Formula  Space group  System  Functional  Remark  ⁷⁵As A-tensor principal value closest to zero [MHz]  ⁷⁵As A-tensor principal value (second largest in magnitude) [MHz]  Largest-magnitude principal value of the ⁷⁵As hyperfine tensor [MHz]
zinc-blende GaAs  F-43m  Ir on Ga's site, charge +1, spin 1/2, about C3v symmetry, nucleus: As with 4 Ga at 2.45 to 2.46 Å, 6.14 Å from the atom with the most spin, mean of 3 alike  DFT-HSE06  sensitive to the k-mesh; the isotropic part lacks core polarization; in a test radical the isotropic part was over 25% off the all-electron value  36.8  37.7  53.4
GaN  -  As-on-N substitution adjacent to a F-on-N substitution, charge +1, spin 1/2, about C1 symmetry, nucleus: As with 4 Ga at 2.27 to 2.31 Å, part of the defect, 2.28 Å from the atom with the most spin  DFT-HSE06  this charge is never the stable one; the isotropic part lacks core polarization; in a test radical the isotropic part was over 25% off the all-electron value  19.2  20.5  50.4
C  Fd-3m  As on C's site next to N on C's site, charge +1, spin 1/2, about Cs symmetry, nucleus: As with 1 N at 1.71 Å and 3 C at 1.77 to 1.78 Å, part of the defect, 2.71 Å from the atom with the most spin  DFT-HSE06  the isotropic part lacks core polarization; in a test radical the isotropic part was over 25% off the all-electron value  1.02  -1.54  -4.45